Computed values

According to rev-vdW-DF2//r2SCAN+rVV10, Cl-terminated Ge(100)-(2×1) (one Cl on each dimer atom) after adsorption of 12.5 O per nm² (1.28 nm^2 surface supercell) (remark: a rebuilt layer, which a real surface needn't reach; r2SCAN+rVV10 missed its lab check on level shifts) has a surface-modification-induced change in vacuum level relative to the electrostatic potential at the slab center of -0.12 eV. According to RPBE//r2SCAN+rVV10, GaN (10$\bar{1}$0) slab with every top Ga bonded to one NH$_2$ and every top N to one H, plus 8.1 adsorbed HCl per nm² (0.99 nm^2 surface supercell) has a surface-modification-induced change in vacuum level relative to the electrostatic potential at the slab center of 1.73 eV. According to HSE06//r2SCAN+rVV10, fluorinated hexagonal La$_2$O$_3$(0001) with F in a reconstructed form, loaded with 0.8 HF molecules per nm² (1.20 nm^2 surface supercell) (remark: a rebuilt layer, which a real surface needn't reach) has a surface-modification-induced change in vacuum level relative to the electrostatic potential at the slab center of -0.26 eV. According to rev-vdW-DF2//r2SCAN+rVV10, initially bare rutile TiO2(110), after replacing 1.7 O per nm² by S (1.15 nm^2 surface supercell) (remark: sensitive to the slab's thickness) has a surface-modification-induced change in vacuum level relative to the electrostatic potential at the slab center of 0.16 eV. According to r2SCAN+rVV10, 4H-SiC(11$\bar{2}$0) with 7.5 HCl nm⁻² adsorbed on the initially clean surface (1.07 nm^2 surface supercell) (remark: this method missed its lab check on level shifts) has a surface-modification-induced change in vacuum level relative to the electrostatic potential at the slab center of 0.42 eV. At the RPBE//r2SCAN+rVV10 level, diamond(111), with one H on each top C atom, after adsorbing 18.3 O per nm² (0.88 nm^2 surface supercell) (remark: r2SCAN+rVV10 missed its lab check on level shifts) shows a surface-modification-induced change in vacuum level relative to the electrostatic potential at the slab center of 1.85 eV.